At the DFT-r2SCAN level, HfSn3S7Se (space group R3m, #160) shows a ΔE_f of -0.8 eV/atom.
According to M06-HF, Zr3Sn2S3Se7 (space group P3m1, #156) has a theoretical band gap of 5.2 eV.
According to rSCAN, Ba2Ca2PBiS (space group I4mm, #107) has a theoretical band gap of 0.7 eV.
At the MACE-MPA-0 (machine-learned potential) level, PbBPO5 (space group P3221) shows a softest optical mode frequency at q = 0 (negative if unstable) of -38.10 cm-1.
At the DFT-PBEsol level, TiNi2B4 (space group Immm, #71) (remark: doubtful) shows a N(E) within ~0.2 eV of E_F of 0.362 states/eV per atom.
According to PET-OMat-S (machine-learned potential), TiRhCoSn (space group R3m, #160) has a mean atomic volume of 15 Å^3/atom.
At the rev-vdW-DF2 level, Pb2CoO2Cl2 (space group I4/mmm, #139) shows a N(E) within ~0.2 eV of E_F of 0.559 states/eV per atom, a DOS spin polarization near E_F of -82.36 % and a largest local magnetic moment (spin contribution) of 2.023 Bohr magnetons.
According to B1WC, BaMnOsO6 (space group P312, #149) (↑↑↓ spin order) has a largest local magnetic moment (spin contribution) of 2.857 Bohr magnetons.